Simulation summary

Task: estimate the DFT (PBEsol) result for Ti6Tl2O in Fm-3m.
Answer: mean atomic volume 16 Å3/atom

Q: What does r2SCAN meta-GGA give for WNi3 in P6_3/mmc (+1.2% (11-20) biaxial strain)?
A: The mean atomic volume is 12 Å3/atom.

Task: estimate the r2SCAN meta-GGA result for InSc2Ni in P4/mmm.
Answer: calculated density 5.744 g cm⁻³, average nearest-neighbour interatomic distance 2.837 Å, length of lattice vector a 3.242 Å, c-axis lattice parameter 7.246 Å and mean bond length between the In site and its 12 nearest neighbours 3.160 Å

Q: What does rev-vdW-DF2 give for TiTe3 in P21/m (+3% uniaxial strain along [100], other dimensions held)?
A: The D(E) averaged from about 0.2 eV below to about 0.2 eV above E_F is 0.409 states/eV per atom and the σ_uniaxial (tensile > 0) is 2.561 GPa.

Q: What does B3PW91 give for rock-salt SrO (remark: doubtful)?
A: The compression modulus is 92 GPa.
In experiments on it, the bulk modulus is 89.26 GPa (rock salt, single crystal, 298 K, isothermal, ultrasonic pulse).

Task: estimate the HSE06 hybrid DFT result for PtTi in P2_13 (remark: doubtful: it includes the strain energy of another functional's geometry).
Answer: ΔH_f -0.9 eV per atom

Task: estimate the revTPSS result for Pb4SO3 in P-43m.
Answer: mean atomic volume 24 Å3/atom

Task: estimate the r2SCAN meta-GGA result for CoAgInBi in Pmn21 (-2.25% uniaxial strain along [100], other dimensions held).
Answer: average nearest-neighbour interatomic distance 2.650 Å, shortest In nearest-neighbour distance 2.620 Å and first-shell In bond distance (max.) 2.808 Å

Q: What does MS-PBEl give for Nb2Ti4Co3 in P-3m1?
A: The net magnetic moment μ is 0.2 μB/atom.

Q: What does MN15-L give for Li4CdN2 in C2/m (+1.2% (0001) biaxial strain) (remark: doubtful)?
A: The k (589 nm) is 0.384.

Task: estimate the r2SCAN meta-GGA result for CaC4O4 in I4_1/amd.
Answer: ΔH_f -1.3 eV per atom

Q: What does MACE-MPA-0 (machine-learned potential) give for Eu2BiSb2 in Immm (at 0.5 GPa)?
A: The mean atomic volume is 32 Å3/atom.